DFT results

compound & symmetry & system & functional & result & experiment \\
\hline
CuPt-ordered In$_{0.5}$Ga$_{0.5}$P & #160 & +1.5% biaxial (0001) strain at constant perpendicular cell length & GFN1-xTB (tight binding) & energy relative to the unstrained cell 5.256 meV/atom; mean in-plane stress, positive in tension 2.283 GPa & - \\
Pb2TiSnO6 & Pmm2 & +0.5% uniaxial strain along [100] & r2SCAN & hole mass (harmonic mean over directions) 0.602 m_e; energy relative to the unstrained cell 0.197 meV/atom; uniaxial stress, positive in tension 0.956 GPa & - \\
2H-WSe$_{2}$ & #194 & - & GFN1-xTB (tight binding) & calculated band gap 1.35 eV & band gap 1.2 eV (layer-type) \\
BaMgBiCl & P4/nmm & - & PBEsol & lattice constant a 5.654 Å; lattice constant c 8.862 Å; density 4.761 g/cm³; mean distance to the nearest neighbour 2.733 Å; shortest distance from Ba to its first shell of neighbours 3.062 Å; longest distance from Ba to its first shell of neighbours 3.640 Å & - \\